Simulation summary

Mg₃Ag₈ in C2/m by r2SCAN meta-GGA → dip position in the reflection spectrum 430 nm, R at the reflectance dip 55 %
Cu₂Ag₂Zn₃ in C2/m by r2SCAN meta-GGA → dip position in the reflection spectrum 440 nm, R at the reflectance dip 55 %
NaPd₆Si₄ in P-6m2 by r2SCAN meta-GGA → dip position in the reflection spectrum 560 nm, R at the reflectance dip 46 %
TiIr₆Zn₅ in Immm by r2SCAN meta-GGA → dip position in the reflection spectrum 740 nm, R at the reflectance dip 48 %
TbMg in Pm-3m by r2SCAN meta-GGA → dip position in the reflection spectrum 490 nm, R at the reflectance dip 52 %
ScHf₂AuN in P4/mmm by r2SCAN meta-GGA → dip position in the reflection spectrum 660 nm, R at the reflectance dip 45 %
SrMn2O6 in P-31m by r²SCAN+U → dip position in the reflection spectrum 690 nm, R at the reflectance dip 10 %
Ba₂Pd₆ZnP in R-3m by r2SCAN meta-GGA → dip position in the reflection spectrum 520 nm, R at the reflectance dip 48 %
Y₃ScIr₄ in P4/mmm by r2SCAN meta-GGA → dip position in the reflection spectrum 410 nm, R at the reflectance dip 31 %
Ti₂Co₂Pd in P4/mbm by r2SCAN meta-GGA → dip position in the reflection spectrum 520 nm, R at the reflectance dip 54 %
Sc₂Fe₃Ru in R-3m by r2SCAN meta-GGA → dip position in the reflection spectrum 410 nm, R at the reflectance dip 51 %
YW₂Si₂C in P4/mmm by r2SCAN meta-GGA → dip position in the reflection spectrum 400 nm, R at the reflectance dip 44 %
Y₂HfPt₃Si₄ in P-4m2 by r2SCAN meta-GGA → dip position in the reflection spectrum 650 nm, R at the reflectance dip 49 %
V2Ru3 in I4/mmm by r2SCAN meta-GGA → dip position in the reflection spectrum 740 nm, R at the reflectance dip 63 %
Sr2Ca4Bi3F2 in I4/mmm by r²SCAN+rVV10 → dip position in the reflection spectrum 420 nm, R at the reflectance dip 32 %
CaRuGe₂ in P2₁/m by r2SCAN meta-GGA → dip position in the reflection spectrum 600 nm, R at the reflectance dip 42 %
CaNi₂As₂ in P4/nmm by r2SCAN meta-GGA → dip position in the reflection spectrum 450 nm, R at the reflectance dip 29 %
BaZn₆Al₂ in P4/mmm by r2SCAN meta-GGA → dip position in the reflection spectrum 580 nm, R at the reflectance dip 64 %
Sc₃Co₂NiSn₃ in P-62m by r2SCAN meta-GGA → dip position in the reflection spectrum 430 nm, R at the reflectance dip 48 %
La₂Rh₄ZnSi₃ in P-4m2 by r2SCAN meta-GGA → dip position in the reflection spectrum 470 nm, R at the reflectance dip 44 %
SrMg₆In₂ in P4/mmm by r2SCAN meta-GGA → dip position in the reflection spectrum 490 nm, R at the reflectance dip 71 %
Mg₂Ag₅Au in Pbam by r2SCAN meta-GGA → dip position in the reflection spectrum 510 nm, R at the reflectance dip 66 %
ScTiN2 in R-3m by r2SCAN meta-GGA → dip position in the reflection spectrum 600 nm, R at the reflectance dip 18 %
BaNi₂Sb₂ in C2/m by r2SCAN meta-GGA → dip position in the reflection spectrum 460 nm, R at the reflectance dip 30 %